Computed values

- gas-phase reaction Sn(SH)4 → Sn(SH)3 + SH: a collision-limit estimate on ωB97M-V//PBE0-D3(BJ) (remark: not checked against measurements) upper-bound log10 k(p→∞) at 200 °C, with k in s⁻¹ -13.2, upper-bound log10 k(p→∞) at 300 °C, with k in s⁻¹ -7.8, upper-bound log10 k(p→∞) at 400 °C, with k in s⁻¹ -3.9